Calculated properties

Formula & Case & Theory & Remark & net growth per cycle (GPC) of Mo at 200 °C [atoms/nm²] & net growth per cycle (GPC) of Si at 200 °C [atoms/nm²] \\
\hline
thermal ALD of MoSi$_2$ on the Si-terminated MoSi$_2$(112) surface of the tetragonal phase, with Mo(N(CH$_3$)$_2$)4 as the first and SiH$_3$CH$_3$ as the second reactant & doses: 10 Pa for 2 s then 100 Pa for 10 s, with 5 s purges & a mean-field microkinetic model on rev-vdW-DF2 (worse than guessing on published processes) & this model missed its lab check; growth from the precursor alone may be false; the model has no sink for the precursor's carbon, so any that stays limits growth; saturation is unsure, as dense layers rebuild the surface; no growth of MoSi2, with solid C favoured; that may be false, as this functional puts deposition too far uphill & 0.014 & 0.029 \\